Within vdW-DF2, Ba2FeNbO6 (Fm-3m) (remark: not the ground state) is found to have a calculated electronic gap between occupied and empty levels of 0.172 eV.
A Hg-for-In substitution (site 3 of 4) in Al1 In2 P1 Sb2 (P3m1, #156) (1 of 16 replaced) was studied in DFT-PBEsol (remark: doubtful: the moment doesn't fit the electron count, so bands are partly filled on this k-mesh), where its calculated electronic gap between occupied and empty levels equals 0.000 eV.